Simulation summary

According to DFT (PBEsol), InGaSb2 (space group R3m) (remark: without LO-TO splitting) has an ω_max(Γ) of 210 cm^-1.
At the r2SCAN meta-GGA level, Ti6InSn intermetallic (space group P-6m2) shows a theoretical density of 6.040 g/cm3, a mean NN distance of 2.920 Å, an a-axis length of 5.893 Å, a lattice parameter c of 4.761 Å and a mean Sn-site bond distance (CN = 12) of 2.939 Å.
At the PET-OMat-S (machine-learned potential) level, CoNiIn2 (space group P4/mmm) (remark: without LO-TO splitting) shows an ω_max(Γ) of 182 cm^-1.
At the DFT (PBEsol) level, WCoCu intermetallic (space group Imm2) (on the lattice of WCoPt) shows a wavenumber of the lowest-lying optical phonon at the Brillouin zone centre (negative if imaginary) of 112.9 cm^-1.